{"compound": "Cmc21 ZrGeTe4(010) on F-43m InSb(110)", "method": "r²SCAN+rVV10", "separation work [J/m2]": 0.192, "minimum distance across the interface d_min [Å]": 3.06, "interface dipole [eV]": 0.276}
{"compound": "LaTe (100)/Ag2SeO4 (111) stack", "method": "r²SCAN+rVV10", "remark": "this method failed a lab check: work of separation", "separation work [J/m2]": 2.90}
{"compound": "BAs (110)/KTbS2 (10-14) stack", "method": "r²SCAN+rVV10", "separation work [J/m2]": 0.395, "minimum distance across the interface d_min [Å]": 1.94, "interface dipole [eV]": 1.01}
{"compound": "I4/mcm Hf2Ge(101) on Fm-3m Cu(110)", "method": "r²SCAN+rVV10", "separation work [J/m2]": 3.28, "minimum distance across the interface d_min [Å]": 2.41, "contact potential difference [eV]": -1.02}
{"compound": "TiN (100)/La2O2Se (0001) stack", "method": "r²SCAN+rVV10", "remark": "this method failed a lab check: work of separation", "separation work [J/m2]": 1.17}
{"compound": "Fe (110) coating on rock salt-structured KCl (110)", "method": "r²SCAN+rVV10", "remark": "this method failed a lab check: a work of adhesion's change between two substrates", "ideal work of separation (W_sep) [J/m2]": 0.600, "interfacial work of adhesion (bounded above by 2γ of the metal) [J/m2]": 0.603, "angle of contact [deg]": 142}
{"compound": "cubic HfO2 (111)/MgI2 (0001) stack", "method": "r²SCAN+rVV10", "separation work [J/m2]": 0.253, "minimum distance across the interface d_min [Å]": 3.31, "interface dipole [eV]": 0.0721}
{"compound": "P-3m1 PtSe2(0001) on C2/m Pt3Si(11-1)", "method": "r²SCAN+rVV10", "separation work [J/m2]": 1.21, "minimum distance across the interface d_min [Å]": 2.41, "contact potential difference [eV]": -0.440}
{"compound": "I4/mcm Ni2B(211) on R-3m GeSb2Te4(0001)", "method": "r²SCAN+rVV10", "remark": "this method failed a lab check: work of separation", "separation work [J/m2]": 1.29}
{"compound": "rhombohedral Al2O3 (01-12)/KCl (100) stack", "method": "r²SCAN+rVV10", "separation work [J/m2]": 0.425, "minimum distance across the interface d_min [Å]": 2.46, "interface dipole [eV]": 1.63}
{"compound": "P2O5 (100)/RbI (100) stack", "method": "r²SCAN+rVV10", "separation work [J/m2]": 0.122, "minimum distance across the interface d_min [Å]": 2.93, "interface dipole [eV]": 0.0314}
{"compound": "RuAl (100)/MoN (10-11) stack", "method": "r²SCAN+rVV10", "separation work [J/m2]": 4.72, "minimum distance across the interface d_min [Å]": 1.95, "contact potential difference [eV]": 0.702}
{"compound": "Pnnm RuSb2(010) on I4/mmm Bi2O2Se(103), fit 3", "method": "r²SCAN+rVV10", "separation work [J/m2]": 0.726, "minimum distance across the interface d_min [Å]": 1.98, "interface dipole [eV]": 0.261}
{"compound": "Fm-3m Rh(100) on F-43m InAs(100)", "method": "r²SCAN+rVV10", "remark": "this method failed a lab check: work of separation", "separation work [J/m2]": 3.65}
{"compound": "ZrRh3 (110)/ZnIn2Se4 (100) stack", "method": "r²SCAN+rVV10", "remark": "this method failed a lab check: work of separation", "separation work [J/m2]": 2.06}
{"compound": "DyH2 (111)/NiSi (011) stack", "method": "r²SCAN+rVV10", "separation work [J/m2]": 2.27, "minimum distance across the interface d_min [Å]": 1.69, "contact potential difference [eV]": -1.91}